Calculated properties

We ran r2SCAN+rVV10 on Rb2KNpSe4 (P2/m) and found that its net magnetic moment μ is 0.00 μ_B/atom.

When RbPaAs2O6 (R-3) is calculated with r2SCAN shifted to the HSE06 gap, the long-wavelength refractive index is 1.87, the high-frequency dielectric constant ε∞ is 3.48, the refractive index n (λ = 589 nm) is 1.91, the long-wavelength birefringence is 0.123, the 589 nm birefringence is 0.136 and the Abbe's number is 29.

When Ti4Ni5Cu (P4/mmm) is calculated with r²SCAN, the ⟨V_Bader⟩(Ti) is 9.9 Å^3, the ⟨V_Bader⟩(Ni) is 15.4 Å^3 and the ⟨V_Bader⟩(Cu) is 11.9 Å^3.

We ran r²SCAN on Hf4ZnGa11 (P4mm) and found that its mean interband ε″ (800–2500 nm) is 29.